{"formula": "amorphous GaGeSbSe (atomic ratio Ga:Ge:Sb:Se = 12:11.5:24:52.5)", "xc": "r2SCAN+D3", "remark": "a learned potential made the glass", "calculated electronic gap not counting tail states [eV]": 1.50}
{"formula": "amorphous GaGeAsSe (atomic ratio Ga:Ge:As:Se = 8:24:10:58)", "xc": "HSE06 hybrid DFT", "remark": "a learned potential made the glass", "calculated electronic gap not counting tail states [eV]": 2.16}